Task: estimate the PBE+D3(BJ) result for LaSbN2I2 (space group Pmm2) (at a pressure of 2 GPa).
Answer: maximum distance from Sb to its first-shell neighbors 2.203 Å and dilatation ΔV/V -5.558 %

Q: What does PBEsol give for Fe2Co3Pt3 (space group P4mm) (on the lattice of Fe2Co3Ni3)?
A: The magnetization M is 1.18 μ_B/atom.

Task: estimate the HSE06@PBE result for HfZrSi2O8 (space group Amm2) (at 1.5 GPa).
Answer: theoretical E_g 4.47 eV

Task: estimate the r2SCAN+D3(BJ) result for Pt2SSe3 (space group P21/m).
Answer: E_form -0.46 eV/atom

Q: What does PBEsol give for LuScNiO4 (space group I4mm)?
A: The density is 7.623 g cm⁻³, the mean nearest-neighbor separation is 1.927 Å, the unit cell dimension a is 3.629 Å, the unit cell dimension c is 11.34 Å and the average Lu-site bond length (first coordination sphere) is 2.057 Å.

Task: estimate the SevenNet-0+D3(BJ) (machine-learned potential) result for Al2InGaS6 (space group R3).
Answer: volume 18.3 Å³/atom

Task: estimate the GFN1-xTB (tight binding) result for 4H-Ge (at a pressure of 8 GPa).
Answer: enthalpy relative to the diamond phase 5.440 meV per atom

Task: estimate the PBEsol result for WC-type TaAs.
Answer: volume 17.1 Å³/atom